Task: estimate the RPBE ΔSCF on r²SCAN+rVV10 geometries result for a surface Ti atom (bonded to 5 N, and to Cl of the adsorbate; 0.1 Å below the adsorbate-free surface's top heavy atom; one of 2 alike) beside the adsorbed product of the step BCl3 → BCl2* + Cl* on bare (100) face of TiN (surface concentration Γ = 0.86 nm⁻²) (remark: its lab check passed, but had no case like this; the product may have lower forms).
Answer: Ti 2p3/2 core-level shift with respect to the substrate line 0.05 eV